First-principles data

| Compound | System | Method | Remark | Result |
|---|---|---|---|---|
| gas-phase dissociation GeMe3(OAc) → GeMe3 + OAc | - | r2SCAN-D4//ωB97X-D3(BJ) | not checked against measurements | bond dissociation energy at 0 K 4.04 eV |
| gas-phase reaction [MoBr4]2 → 2 MoBr4 | - | ωB97M(2)//PBE0-D3(BJ) | not checked against measurements; a ground state's spin is unsure | ΔH_298K of dissociation 56.1 kJ mol⁻¹ |
| clean Ru(0001) surface | reaction TiCl4 → TiCl3* + Cl* at a full inhibitor layer of aniline (bound by aniline → C6H6N* + ½ H2; 1.9 per nm²), less one molecule per cell,, 1.57 nm² cell, gas at 10 Pa | transition-state theory on optB88-vdW//r2SCAN+rVV10 | not checked against measurements; from a constrained structure, not a true saddle; other bonds change too; with estimated vibrations | log10(k/s⁻¹) from the adsorbed state at 250 °C 12.1 |
| gaseous Al(iBu)3⁺ | doublet, cation of: triisobutylaluminium (TIBA) | ωB97X-D3(BJ) | - | Al Hirshfeld charge 0.54 e; least positive Hirshfeld charge on one isobutyl ligand 0.02 e; most positive Hirshfeld charge on one isobutyl ligand 0.41 e; Hirshfeld spin population ρ_spin(Al) 0.12; lowest Hirshfeld spin population on one isobutyl ligand 0.04; highest Hirshfeld spin population on one isobutyl ligand 0.75 |